Simulation summary

crystal & space group & case & theory & remark & result \\
\hline
monolayer GeS (SnS type) & - & at +4% strain along the armchair axis with the other axis held, in a form with no polar shift, on the polar form's lattice & r²SCAN+rVV10 & not checked against measurements & energy referenced to the polar state 1106.43 meV per 4-atom cell \\
wurtzite GaN & P63mc & Bi on Ga's site, neutral & HSE06 (partly with r²SCAN force constants) + T-matrix & not checked against measurements & frequency of resonant phonon scattering 2.0 THz \\
Σ37 (610)[001] symmetric tilt grain boundary in rock-salt MgO & - & - & r²SCAN & from thin grains and few k-points, so it can be tenths of an eV off & highest occupied state energy referenced to the bulk valence-band maximum 0.05 eV; lowest empty level relative to the bulk CBM -1.54 eV \\
gas-phase ion-pair formation e⁻ + GaHMe2 → GaMe2⁺ + H⁻ + e⁻ & - & - & CCSD(T)//ωB97X-D3(BJ) & not checked against measurements & Eth (thermochemical, 0 K) 8.69 eV \\
non-crystalline In–Ga–Zn oxide with [In]:[Ga]:[Zn] = 4:2:3 & - & O atom (bonded to 2 In, 1 Ga and 1 Zn; to 1 In, 1 Ga and 1 Zn without the defect; 3.80 Å from the defect) at an O vacancy holding one H (charge -1; as H on metal; the missing O was bonded to 3 In and 1 Zn; nearest metals In at 2.2 Å, In at 2.2 Å, Zn at 2.3 Å, In at 2.3 Å and Ga at 3.2 Å) & r²SCAN & not checked against measurements; a learned potential made the glass; it may ionize in a larger cell; metals trap two of the electrons, and in HSE06 such forms are almost never as stable as charge +1; without the cell's charged background, about 0.2 eV higher per unit of positive charge; with the core hole its sign may differ & O 1s binding energy shift in the initial-state approximation, relative to the O mean in the pristine film -0.47 eV; change in the atom's initial-state O 1s binding energy on introducing the defect -0.11 eV \\
perovskite SrHfO3 with 1 Mg for Hf and 2 Ta for Hf in 8 formula units & - & lowest arrangement found, stress-free, space group P-1, pseudocubic axes a ≤ b ≤ c & GGA-PBEsol & the same calculation in r2SCAN+rVV10 missed its lab check & wavenumber of the soft transverse optical phonon polarised along a 179 cm^-1; frequency of the b-polarised soft phonon 135 cm^-1; frequency of the soft mode polarized along c 137 cm^-1; fraction of the a-axis ionic permittivity due to the soft mode 0.11; relative contribution of the soft mode to the lattice dielectric constant along b 0.24; ratio of the soft-mode dielectric strength to the ionic permittivity along c 0.18 \\
CH3CO* → CH2CO* + H* on Ni(111) & - & - & RPBE//rev-vdW-DF2 & - & activation barrier relative to the adsorbed reactant 0.96 eV \\
non-crystalline In–Ga–Zn oxide with [In]:[Ga]:[Zn] = 4:1:1 & - & O atom (bonded to 2 In and 2 Ga at 1.93 to 2.27 Å), defect-free, quenched sample 3 & r²SCAN & such values missed their lab check; a learned potential made the glass & ¹⁷O C_Q 3.83 MHz; electric field gradient asymmetry parameter 0.26 \\
the aqueous half-reaction [VO3Cl]²⁻ + H2O + H⁺ + e⁻ ⇌ [VOCl(OH)3]²⁻ & - & - & ωB97M-V/C-PCM//B3LYP-D4 with no outer waters & the same calculation in ωB97M-V/SMD missed its lab check & standard reduction potential on the SHE scale 0.75 V \\
O-precovered Mo(110) (θ = 0.5 ML, threefold hollows, 2×1 structure) & - & tetrakis(dimethylamido)hafnium adsorbed, 1.12 nm² cell & transition-state theory on r²SCAN+rVV10 & not checked against measurements; the adsorbed molecule has a nearly broken bond & Arrhenius activation energy of molecular desorption at 250 °C 3.22 eV; log10(A_des / s⁻¹) for molecular desorption at 250 °C 23.9; log10 of the molecular desorption rate constant in s⁻¹ at 150 °C -14.4; log10 of the molecular desorption rate constant in s⁻¹ at 250 °C -7.1; log10 of the molecular desorption rate constant in s⁻¹ at 350 °C -2.1; log10 of the molecular desorption rate constant in s⁻¹ at 450 °C 1.4 \\
an extra N atom in amorphous Ta2N & - & mean over cells & r²SCAN on a learned potential's geometries & exchange with the host's own atoms wasn't searched, and may be easier; a learned potential made the glass & mean hop length along the easiest endless path 1.6 Å \\
Si2N2O & Cmc21 & vacancy of N next to a vacancy of Si, charge 0, spin 1/2, about C1 symmetry, nucleus: Si with 1 O at 1.63 Å and 3 N at 1.72 to 1.73 Å, 1.72 Å from the atom with the most spin, mean of 2 alike & r²SCAN on HSE06 geometries & - & N↑ − N↓ in the atom's Voronoi cell 0.002 electrons \\
N_O in amorphous In-Ga-Zn-O (In:Ga:Zn = 1:4:1) & - & at an O site originally bonded to Ga at 1.81 Å, Ga at 1.91 Å, In at 2.12 Å & HSE & a learned potential made the glass; not checked against measurements, and a related check on crystals missed; one site in one model & reaction energy Er for occupying the vacant O site from ½N2 (charge state going from 0 to -1, electron chemical potential at the CBM, negative if downhill) -0.48 eV; reaction energy Er for occupying the vacant O site from ½N2 (charge state going from +2 to -1, electron chemical potential at the CBM, negative if downhill) 0.25 eV \\
a-InGaZnO4 & - & O atom (bonded to 2 Ga and 1 Zn; 3.70 Å from the defect) at interstitial H (charge +1; as a hydroxyl; nearest metals In at 2.4 Å, Zn at 2.5 Å, Zn at 2.6 Å, In at 2.6 Å and Ga at 2.7 Å) & r²SCAN & not checked against measurements; a learned potential made the glass; without the cell's charged background, about 0.2 eV higher per unit of positive charge; with the core hole its sign may differ & O 1s binding energy shift in the initial-state approximation, relative to the O mean in the pristine film 0.60 eV; change in the atom's initial-state O 1s binding energy on introducing the defect 0.14 eV \\
hydroxylated monoclinic HfO2(-111), with 2.3 terminal OH and 2.3 bridging OH per nm² & - & reaction HfCl4 → HfCl3* + Cl*, 1.31 nm² cell & ωB97M-V//r²SCAN+rVV10 & r2SCAN+rVV10 missed its lab check on barriers; a higher saddle may lie on the way; other bonds change too & activation energy from the adsorbed state 0.32 eV; ETS relative to the separated reactants -2.87 eV \\
hydroxylated m-ZrO2(-111) with 4.5 bridging OH/nm² & - & reaction O-H* + HfCl4 → O-HfCl3* + HCl at a full inhibitor layer of butanal (bound by butanal + H* → C4H9O*; 3.0 per nm²), less one molecule per cell,, 1.33 nm² cell & ωB97M-V//r²SCAN+rVV10 & not checked against measurements & net reaction energy with reactants and products at infinite separation -1.69 eV \\
one Au atom on free-standing monolayer 1T-PtSe2 with one Se vacancy in the upper face & - & where it lands from above & r²SCAN+rVV10 & this method missed its lab check & z coordinate relative to the sheet's mid-plane 1.51 angstrom \\
O in place of one Si atom 4.5 Å below the Si-terminated hexagonal MoSi2(10-11) surface & - & O relaxes off the site & rev-vdW-DF2 & this method missed its lab check on pure metals & substitution energy of O for Si (O referenced to gas-phase H2O minus H2, Si to solid Si) 2.92 eV \\
Ru(0001)-(2×2)-O surface (0.25 ML, hcp sites) & - & reaction H2 → H* + H* (dissociative adsorption), 1.01 nm² cell & rev-vdW-DF2//r²SCAN+rVV10 & r2SCAN+rVV10 missed its lab check on barriers & activation barrier relative to the adsorbed state 0.10 eV; ETS relative to separated reactants -0.44 eV; backward reaction barrier 0.12 eV \\
amorphous In-Ga mixed oxide with a molar In-to-Ga ratio of 3:1 & - & O atom (of a hydroxyl; neighbours In at 2.18 Å (which has 6 O), In at 2.21 Å (5 O), In at 2.24 Å (6 O); H at 0.988 Å; 0.99 Å from the defect) at interstitial H (charge +1; as a hydroxyl; nearest metals In at 2.5 Å, In at 2.6 Å, In at 2.8 Å, In at 2.9 Å and In at 2.9 Å) & LAK with a full core hole on r²SCAN geometries & such values missed their lab check; a learned potential made the glass & E_onset(with defect) − E_onset(without defect) for the same atom's O K-edge absorption 2.23 eV; O K-edge XAS centroid shift vs. the same atom in the defect-free structure 1.19 eV \\
amorphous SiN:H network in which H makes up 20% of the atoms (Si44N62H26 cell) & - & reaction Si-N + H2O → Si-OH + H-N of one molecule with one Si-N bond, lowest found in a search over such bonds & rev-vdW-DF2 on r²SCAN+rVV10 geometries & barely checked against measurements; the glass is a bond-switching model; probably about 0.2 eV too low, to judge by coupled cluster on molecules; includes a lasting rearrangement of the glass & reaction barrier measured from the free molecule and the empty glass 0.08 eV \\
Si0.5Ge0.5(100)-2×1 with 1 ML of H (one on every dimer atom) & - & surface Si atom (bonded to Si and Ge, and to 2 O of the adsorbate; 0.1 Å above the adsorbate-free surface's top heavy atom) beside reacted H2O2 (split into 2 × OH (on Si)), coverage 0.82 per nm² & PBEsol ΔSCF on r²SCAN+rVV10 geometries & one random arrangement of the alloy; other products may be lower & Si 2p3/2 binding energy (referenced to the vacuum level of the adsorbate-free surface, calibrated to one measured line) 105.47 eV; Si 2p3/2 binding energy shift relative to the substrate peak 1.39 eV \\
gaseous In(NH2NH)Cl2 & - & - & ωB97X-D3(BJ) & - & μ_tot 4.09 D \\
Bi2Ir2O7 & Fd-3m & r2SCAN structure & HSE & - & vF (Fermi-surface average) 4.37 ×10⁵ m/s \\
corundum-type gallium oxide & - & Li in an interstitial position (Li_i), charge +1, no free-carrier scattering, 1e20 defects/cm³, averaged over directions & r²SCAN + T-matrix and Boltzmann transport & this method missed its lab check on dopants that give free carriers; the defect's scattering is probably a little low & lattice thermal conductivity κL at 300 K for a boundary mean free path of 20 nm 5.62 W/mK; lattice thermal conductivity κL at 300 K for a boundary mean free path of 100 nm 8.66 W/mK; lattice thermal conductivity κL at 300 K for a boundary mean free path of 1000 nm 12.8 W/mK \\
amorphous SiO2 with 4.1×10¹⁴ OH/cm² & - & reaction OH* + Hthd → thd* + H2O (Hthd = 2,2,6,6-tetramethyl-3,5-heptanedione (enol)), 1.45 nm² cell, gas at 10 Pa & transition-state theory on r²SCAN+rVV10 & this method missed its lab check on sticking probabilities; one patch of a glass that a learned potential made; the slab has a lower form & activation energy of the reaction from the adsorbed state, from the local Arrhenius slope at 250 °C 1.17 eV; log10(A / s⁻¹) for the reaction from the adsorbed state at 250 °C 12.0; log10[k(250 °C)/s⁻¹] for the adsorbed precursor state reacting 0.7; log10 of the backward rate constant (s⁻¹) at 250 °C 6.9; log10 of the reactive uptake coefficient at 250 °C -6.9 \\
platinum & Fm-3m & F_i diffusion, under 1 bar of F2, as if the solution stayed dilute and no compound formed & PBEsol + harmonic transition-state theory on rescaled r²SCAN geometries and vibrations & not checked against measurements; run without spin, though r2SCAN would give the crystal moments & log10 permeability in atoms/(m·s) at 100 °C -30.1; log10 permeability in atoms/(m·s) at 400 °C -8.4; log10 permeability in atoms/(m·s) at 800 °C 1.7 \\
substitutional Hf at the Ta site 1.2 Å below the Si-terminated TaSi2(10-12) surface & - & - & rev-vdW-DF2 & - & h_Hf above the clean-surface top atomic plane -1.03 angstrom; distance of Hf from the ideal lattice position 0.19 angstrom; d_min(Hf–Si) 2.65 angstrom; d_min(Hf–Ta) 3.22 angstrom; net charge on hafnium (Bader partitioning) 1.26 e; maximum atomic displacement d_max in the host 0.18 angstrom \\
ferroelectric LiTaO3 & R3c & interstitial Cl & r²SCAN & the guest may have taken a host atom's site & dNN(Cl–O) at q = +3 1.63 angstrom; dNN(Cl–O) at q = +2 1.67 angstrom; dNN(Cl–O) at q = +1 1.76 angstrom \\
hydroxylated α-Al2O3(0001), with 15.3 bridging OH per nm² & - & C atom (in C2H6AlO; bonded to 2 H, C and Al) of the adsorbed product of the step O-AlEt2* + H2O → O-AlEt(OH)* + C2H6 (earlier: AlEt3 monomer binds at O-H and loses Et as C2H6), coverage 0.73 per nm² & r²SCAN ΔSCF on r²SCAN+rVV10 geometries & not checked against measurements; the product may have lower forms & C 1s binding energy shift relative to C bonded to 2 H, C and Al in gas-phase triethylaluminum -1.50 eV; initial-state part of the C 1s shift (relative to C bonded to 2 H, C and Al in gaseous AlEt3) -0.81 eV; final-state (screening) part of the C 1s shift (relative to C bonded to 2 H, C and Al in gaseous AlEt3) -0.69 eV \\
4H-silicon carbide & P63mc & F–Si defect pair (F_i–Si_C), 4H polytype, charge +1, Cs symmetry, local vibrational mode: the highest of 2, in a phonon gap & HSE06 at r²SCAN's lattice & its lab check passed, but had no case like this & ν_harm 706 cm^-1 \\
SiMe3(OMe) adsorbed on β-Si3N4(0001) with 6.0 NH2 and 6.0 NH per nm² & - & coverage 0.67 per nm², intact & RPA+rSE@PBEsol//r²SCAN+rVV10 & not checked against measurements & adsorption energy E_ads (negative = exothermic) -0.45 eV \\